β-Si3N4 (P63/m), B on Si's site next to Mg on Si's site, charge -2, spin 1/2, about Cs symmetry, nucleus: N with 3 Si at 1.72 to 1.76 Å, 2.87 Å from the atom with the most spin, mean of 2 alike
functional: r2SCAN on HSE06 geometries
CQ(¹⁴N): -1.79 MHz
net spin within the atom's Voronoi cell: 0.054 electrons

zincite (zinc oxide), (N_{O} + S_{O}) complex, charge 0, spin 1/2, about Cs symmetry, nucleus: N with 4 Zn at 1.97 to 1.98 Å, part of the defect and with the most spin
functional: r2SCAN on HSE06 geometries
CQ(¹⁴N): 4.22 MHz
net spin within the atom's Voronoi cell: 0.606 electrons

BN (F-43m), Ti on B's site, charge -1, spin 1, about Td symmetry, nucleus: N with 4 B at 1.56 to 1.59 Å, 3.0 Å from the atom with the most spin, mean of 12 alike
functional: r2SCAN on HSE06 geometries
remark: the sign means little, as η is near 1
CQ(¹⁴N): 0.24 MHz

w-aluminum nitride, (Zr_{Al} + V_{Al}) complex, charge +1, spin 3/2, about Cs symmetry, nucleus: N with 2 Al at 1.84 to 1.85 Å and 1 Zr at 1.96 Å, 3.27 Å from the atom with the most spin
functional: DD-PBE0 on HSE06 geometries
remark: the ground state is unsure; the sign means little, as η is near 1
CQ(¹⁴N): -1.56 MHz

alpha-gallium nitride, (B_{Ga} + Ca_{Ga}) complex, charge 0, spin 1/2, about Cs symmetry, nucleus: N with 4 Ga at 1.94 to 1.95 Å, 2.99 Å from the atom with the most spin, mean of 2 alike
functional: DD-PBE0 on HSE06 geometries
remark: the sign means little, as η is near 1
CQ(¹⁴N): -0.12 MHz